Computed values

| compound | symmetry | system | method | remark | result |
|---|---|---|---|---|---|
| dissociative electron capture by gaseous SbO(OH)2 to give Sb(OH)2 + O⁻ | - | - | PBE0-D3(BJ)//ωB97X-D3(BJ) | not checked against measurements | thermochemical threshold E_th(0 K) 1.85 eV |
| MoSi2 (molybdenum disilicide) | I4/mmm, No. 139 | antisite mixing between the sublattices, long-range order parameter 0.90, where 1 is ordered and 0 random, atoms at rest, averaged over directions | PBEsol + Kubo-Greenwood | not checked against measurements; the true value may be far higher, owing to localization; the host has few or slow carriers, so it may be off severalfold; run without spin, though such a defect may be magnetic | ρ_res 427 uOhm cm |
| isolated neutral N–Ca atom pair | - | lowest electronic state found, spin-unrestricted | scalar-relativistic r2SCAN | - | ⟨S²⟩ value at R = 0.9 Å 0.75; ⟨S²⟩ value at R = 1 Å 0.75; ⟨S²⟩ value at R = 1.1 Å 0.75; ⟨S²⟩ value at R = 1.2 Å 0.75; ⟨S²⟩ value at R = 1.3 Å 0.75; ⟨S²⟩ value at R = 1.4 Å 0.75 |
| SiO2-covered Si(001) (model #3) | - | Si atom (bonded to 1 F at 1.61 Å and 3 Si at 2.33 to 2.35 Å; bonded to the added F; 1.0 Å into the Si from the interface) at a Si dangling bond (backed by three Si, a model of the Pb1 centre) with added F (charge 0; 0.2 Å into the Si from the interface) in a stack | HSE06 ΔSCF | atoms' shifts narrowly missed their lab check; one small model of the interface; the frozen core made Si's shifts 12% too large in test molecules | Si 2p core-level shift relative to the mean binding energy inside defect-free Si 1.07 eV |